Calculated properties

| formula | symmetry | case | method | remark | result |
|---|---|---|---|---|---|
| CoPtAl2 | P2_1 | [100] axis strained uniaxially by -0.75% | PET-OMat-S (machine-learned potential) | - | strain energy Es 0.459 meV per atom; axial stress under uniaxial loading (tensile positive) -1.460 GPa |
| V10Cr | C2/m | - | r²SCAN | - | volume 13.1 Å³/atom |
| Cu3BiTe4 | C2/m | - | HSE06 | - | calculated band gap Eg 0.00 eV |
| CuSn3O4 | I4mm | - | r²SCAN | not the ground state | net spin moment 0.12 μB/atom |